Simulation summary

When hexagonal MoVS2Se2 [No. 187] is calculated with optB88-vdW, the magnetic moment per atom is 0.12 μB per atom.

We ran PET-OMat-S (machine-learned potential) on Al13Os4 [C2/m] and found that its volume is 15.6 A^3/atom.

When YPdInO4 [I4mm] is calculated with r2SCAN (remark: doubtful: it includes the strain energy of another functional's geometry), the ΔE_f is -2.01 eV/atom.

When SrMnCoAs2 [I-4m2] is calculated with PBEsol, the ΔE_f is -0.61 eV/atom.

When SbInSe2Te [R3m] is calculated with PBE0 (remark: doubtful: the step to a band edge, which was taken from another method's bands, may not hold here), the calculated bandgap energy is 0.82 eV.

We ran PBE+U on monoclinic BaCoMnF7 [No. 5] and found that its magnetic moment per atom is 0.00 μB per atom.

When orthorhombic Cs2TaNbO6 [No. 25] is calculated with SevenNet-l3i5 (machine-learned potential) (remark: without LO-TO splitting), the highest Γ-point phonon frequency is 862 cm^-1.

We ran PET-OMat-S (machine-learned potential) on NiAg3 [Pmm2] and found that its ΔE_f is 0.18 eV/atom.

When monoclinic Li2CdSiO4 [No. 12] (+2.4% isotropic strain within the (001) plane) is calculated with HSE06@PBE, the calculated min. direct gap is 4.152 eV.

We ran LDA on orthorhombic SnSiTe2F2 [No. 31] (remark: doubtful) and found that its lowest optical phonon frequency at Γ (imaginary shown as negative) is 17.37 cm^-1.

We ran PET-OMat-S (machine-learned potential) on triclinic Al4PAsSb2 [No. 1] (remark: without LO-TO splitting) and found that its highest Γ-point phonon frequency is 384 cm^-1.

We ran PBE on orthorhombic ordered Mg0.75Hg0.25O [No. 65] (-2.25% (100) biaxial strain, out-of-plane dimension fixed) and found that its strain energy is 12.50 meV per atom and its ⟨σ_∥⟩ (tension positive) is -8.043 GPa.